Simulation summary

crystal  case  theory  remark  result
Si-I  Cu_i–Sn_Si, charge +1, atom: Si with 3 Si at 2.34 to 2.37 Å, 1 Cu at 2.47 Å and 1 Sn at 2.59 Å, 2.5 Å from the defect  PBEsol ΔSCF on r2SCAN geometries  such values missed their lab check; one k-point can split like atoms by about 0.3 eV; the frozen core may make Si's shifts 10 to 20% too large  ΔBE(Si 2p) vs. defect-free bulk 0.34 eV
4H-SiC with SiO2 films on its polar faces  Si atom (bonded to 1 H at 1.46 Å, 2 O at 1.63 to 1.67 Å and 1 C at 1.91 Å; bonded to the added H; 1.2 Å into the amorphous SiO2 from the interface at the C face (000-1) of 4H-SiC) at interstitial H (charge -1; 1.7 Å into the amorphous SiO2 from the interface at the C face (000-1) of 4H-SiC) in a stack  r2SCAN ΔSCF on HSE06 geometries  atoms' shifts narrowly missed their lab check; one small model of the interface; atoms move off their sites; the frozen core made Si's shifts 12% too large in test molecules  XPS binding-energy shift of Si 2p from the same atom's defect-free value -1.53 eV
SiO2/Si(001) (model 4)  Si atom (bonded to 1 H at 1.47 Å and 3 Si at 2.38 to 2.43 Å; 0.8 Å into the Si from the interface) in a stack  HSE06 ΔSCF  atoms' shifts narrowly missed their lab check; one small model of the interface; the frozen core made Si's shifts 12% too large in test molecules  ΔBE(Si 2p) vs. the mean in the Si interior 0.24 eV